First-principles data

crystal; system; functional; Bader charge of Sn (ground state) [e]; change in the Bader charge of Sn (from the perfect crystal) [e]
rutile SnO₂; substitutional Bi on the Sn site (Bi_{Sn}), charge +1, atom: Sn with 6 O at 2.05 to 2.09 Å, 3.2 Å from the defect; r²SCAN; 2.58; 0.00